Simulation summary

## Zn2Ge2P3Bi (C2)
GGA-PBEsol results
remark: without LO-TO splitting
highest phonon wavenumber at q = 0 (without LO–TO splitting): 356 cm-1

## PtSeBr2 (P21/m)
rVV10 results
bulk modulus K: 26 GPa

## LaCu2SnGe (I4mm)
HISS results
density of states within about 0.2 eV of the Fermi energy: 0.212 states/eV per atom

## TaWTi (Amm2)
r²SCAN results
density of states within about 0.2 eV of the Fermi energy: 1.068 states/eV per atom
free-carrier plasma energy averaged over all directions: 5.390 eV
directionally averaged resistivity–mean free path product: 7.620 10⁻¹⁶ Ω m²

## AgBS2 (I-42d)
LDA results
average volume per atom: 15.3 Å^3/atom

## SrCaMgTeO6 (Cm)
optPBE-vdW results
electron effective mass: 0.50 m_0

## LaYTa2O8 (P2), +2.4% biaxial strain parallel to (001), zero out-of-plane strain
GGA-PBEsol results
strain energy: 13.69 meV/atom
average of the two in-plane principal stresses (tension taken as positive): 6.636 GPa

## InGa4P4Sb (R3m)
HSE06 results
remark: doubtful: it includes the strain energy of another functional's geometry
ΔEf: -0.33 eV per atom